DFT results

formula & case & theory & remark & result \\
\hline
bare CoSi2(111), ending in a Si-Co-Si trilayer & surface Co atom (bonded to 6 Si, and to Cl of the adsorbate; 0.6 Å below the adsorbate-free surface's top heavy atom) beside reacted PCl3 (split into P (on Co and Si), 2 × Cl (on Si) and Cl (on Co and Si)), coverage 0.91 per nm² & r2SCAN ΔSCF on r2SCAN+rVV10 geometries & its lab check passed, but had no case like this; other products may be lower & ΔBE(Co 2p3/2) vs. the substrate peak -0.40 eV; Co 2p3/2 CLS in the initial-state approximation, relative to the substrate peak -0.21 eV; core-hole screening contribution to the Co 2p3/2 BE shift relative to the substrate signal -0.19 eV \\
Co(0001) (clean surface) & surface Co atom (bonded to 9 Co, and to F of the adsorbate; level with the adsorbate-free surface's top heavy atom; one of 7 alike) beside the adsorbed product of the step WF6 → WF5* + F*, coverage 1.19 per nm² & PBEsol ΔSCF on r2SCAN+rVV10 geometries & its lab check passed, but had no case like this; the product may have lower forms; about the mean of a spin-split line & ΔBE(Co 2p3/2) vs. the substrate peak -0.20 eV \\
bare α-Al2O3(0001) & Co atom (in C11H10Co2O5; bonded to 5 C and Co, and to Al of the surface) of the adsorbed product of the step CCTBA → CO* + C11H10Co2O5* (CCTBA dissociates at its Co-C bond), coverage 0.73 per nm² & PBEsol ΔSCF on r2SCAN+rVV10 geometries & not checked against measurements; the product may have lower forms; less sure for a transition metal in a compound & core-level Co 2p3/2 binding-energy shift (relative to Co bonded to 5 C and Co in gaseous CCTBA) -1.00 eV \\
hydroxyl-covered monoclinic HfO$_{2}$(-111) with OH densities of 2.3 nm⁻² (terminal) and 2.3 nm⁻² (bridging) & Co atom (in C2CoNO3; bonded to N and 2 C, and to O of the surface) of the adsorbed product of the step Co(CO)3(NO) → Co(CO)2(NO)* + CO, coverage 0.76 per nm² & PBEsol ΔSCF on r2SCAN+rVV10 geometries & not checked against measurements; the product may have lower forms; less sure, as electrons probably drifted into a level that the hole pulls down; less sure for a transition metal in a compound & Co 2p3/2 core-level shift relative to Co bonded to N and 3 C in gas-phase Co(CO)$_{3}$(NO) -2.00 eV \\